Pt10InGa (C2/m) by optB86b-vdW (remark: doubtful: it includes the strain energy of another functional's geometry) -> energy of mixing from Pt5In and Pt5Ga in the Cmmm structure 7.134 meV/atom